With HSE06 on r2SCAN geometries, we obtain for an In atom (neighbours O at 2.04, 2.07, 2.14, 2.16 and 2.30 Å; nearest metal Ga at 2.99 Å; 3.68 Å from the defect) at an O vacancy holding one H (charge 0; as H on metal; the missing O was bonded to 2 In and 1 Ga; nearest metals Ga at 1.7 Å, In at 2.7 Å, Zn at 3.3 Å, Ga at 3.3 Å and In at 3.4 Å) in amorphous InGaZnO4 of low density (4.75 g/cm³) (remark: not checked against measurements; a learned potential made the glass; this method's Ga and In couplings were 30 to 70% too small in two measured radicals; the isotropic part lacks core polarization) a ¹¹⁵In isotropic hyperfine coupling constant of 66.4 MHz, a weakest principal hyperfine coupling to the indium-115 nucleus of 64.6 MHz, a principal ¹¹⁵In hyperfine coupling constant of intermediate magnitude of 65.1 MHz and a ¹¹⁵In hyperfine coupling tensor principal component (largest in magnitude) of 69.3 MHz.